zirconium iron nickel antimonide (Zr₄FeNiSb₂) [Pm] by MACE-MPA-0 (machine-learned potential) -> frequency of the lowest Γ-point optical mode (negative values denote imaginary frequencies) 67.67 1/cm
intermetallic Ag₇In [Fmmm] by DFT-PBEsol -> frequency of the lowest Γ-point optical mode (negative values denote imaginary frequencies) 72.06 1/cm
intermetallic MnPd₂ [C2/m] by SevenNet-0 (machine-learned potential) -> frequency of the lowest Γ-point optical mode (negative values denote imaginary frequencies) 66.25 1/cm
intermetallic Mg₃LaZr₂ [P4/mmm] by SevenNet-l3i5 (machine-learned potential) -> frequency of the lowest Γ-point optical mode (negative values denote imaginary frequencies) 46.30 1/cm